Calculated properties

Within HSE, LiBiGe3Te5 (space group R3m) is found to have a calculated energy gap of 1.13 eV.

Within r²SCAN, Zr3As2P (space group Immm) is found to have a calculated energy gap of 0.00 eV.